Calculated properties

We ran rev-vdW-DF2 on a WSSe homobilayer stacked AbA AbA, atomic sequence Se-W-S-S-W-Se from the bottom (under a normal load of 2 GPa, stacking sequence read from the bottom, uppercase = anion) (remark: not checked against measurements; sensitive to the choice of valence shells) and found that its enthalpy relative to AbA BcB stacking is 142.94 meV per unit cell and its spacing of the atomic planes bounding the van der Waals gap is 3.402 Å.